cubic Cu4YMg [F-43m]; WC; mean density of states in a window of roughly ±0.4 eV centred on E_F 0.463 states/eV per atom
tetragonal Al5CuNi3Ir [P4mm], neutral Ni monovacancy (VNi) (next to 8 Al), 40-atom host supercell; HSE12s; mean density of states in a window of roughly ±0.4 eV centred on E_F 0.233 states/eV per atom
tetragonal AlMo [P4/nmm], (100) surface plane, 6.4 Å thick film; SOGGA; surface energy per unit area 2.94 J/m²
rhombohedral Ga2Pd4ScMg [R-3m]; r²SCAN-L; mean density of states in a window of roughly ±0.4 eV centred on E_F 0.447 states/eV per atom
triclinic CoFe5 [P-1]; DFT-LDA; magnetic moment per atom 2.42 Bohr magnetons per atom
orthorhombic InLaPo2 [Amm2], In-site Pb (PbIn), substitution level 1/6; r²SCAN; computed largest energy gap near the Fermi level 0.231 eV; computed gap between the highest occupied and lowest unoccupied levels 0.000 eV
triclinic Pb4SSe2Te [P-1], neutral Te antisite on the S site (TeS), 32-atom simulation cell, with respect to the elemental phases; r²SCAN; ΔE_f 0.38 eV
tetragonal CoWZrSi2 [I-4m2], (100) surface plane, 3.7 Å thick film; BEEF-vdW; E_vac − E_F 4.46 eV
trigonal NiCo2Ti2Si4 [P-3m1]; DFT-LDA; mean density of states in a window of roughly ±0.4 eV centred on E_F 0.453 states/eV per atom
triclinic Zn3Ag9Sr [P-1], neutral Sr self-interstitial (Sr_i), 26-atom simulation cell, with respect to the elemental phases; HSE (remark: doubtful: it includes the strain energy of another functional's geometry); ΔE_f 2.38 eV
rhombohedral RhIr3Sr2 [R-3m], neutral Sr monovacancy (VSr), 24-atom host supercell; r²SCAN; mean outward displacement of first-shell atoms from the defect site -0.119 Å; largest displacement magnitude among host-lattice atoms 0.158 Å
tetragonal Pb2Zr6O [P4/mnc], neutral Zr monovacancy (VZr) (site 1 of 2), 36-atom host supercell; GGA-PBEsol; mean density of states in a window of roughly ±0.4 eV centred on E_F 0.805 states/eV per atom
trigonal NiFeTe [P-3m1], free-standing 2D crystal, 1 monolayer; r²SCAN+rVV10 (remark: doubtful); cleavage energy 0.44 J/m²
hexagonal NiPdCo4 [P-6m2], (11-20) surface plane, 7.6 Å thick film; BEEF-vdW; E_vac − E_F 4.69 eV
orthorhombic TiHfSe4 [Imma], neutral interstitial F (F_i), 24-atom host supercell; HSE; computed gap between the highest occupied and lowest unoccupied levels 0.000 eV
MoCr [Cmmm], (010) surface, 12.8 Å film; GGA-PBEsol; mean density of states in a window of roughly ±0.2 eV centred on E_F 0.826 states/eV per atom
monoclinic Ru6ZrSc5 [C2/m], Sc-site Y (YSc) (site 3 of 3), substitution level 1/10; r²SCAN; substitution energy E_sub 0.73 eV
monoclinic Ti4Bi2O11 [C2/m], Ti-site vanadium (site 2 of 2), substitution level 1/8; GGA-PBEsol; cell length a 14.62 Å; lattice parameter b 3.776 Å; c lattice constant 10.08 Å; average distance from the impurity site to the 6 nearest atoms 1.944 Å; relative change in volume per atom -0.913 %
trigonal Co3Ru5 [P3m1]; GGA-PBEsol; mean atomic volume 12.3 Å³/atom
rhombohedral W3Ta2 [R-3m], (10-11) surface plane, 15.0 Å thick film; SG4 (remark: doubtful: it includes the strain energy of another functional's geometry); surface energy per unit area 3.89 J/m²
trigonal Bi2Sr3 [P-3m1], (11-20) surface plane, 5.6 Å thick film; HSEsol; computed band gap E_g 0.83 eV
BaAuSn3 [I4mm], (100) surface, 10.0 Å film; optB86b-vdW (remark: doubtful: it includes the strain energy of another functional's geometry); surface energy per unit area 0.61 J/m²
monoclinic In2ZnPd8 [C2/m], (110) surface plane, 7.8 Å thick film; r²SCAN+SOC; mean density of states in a window of roughly ±0.2 eV centred on E_F 0.414 states/eV per atom
tetragonal Cu3Au2 [I4/mmm]; rMS-RPBEl; mean density of states in a window of roughly ±0.2 eV centred on E_F 0.306 states/eV per atom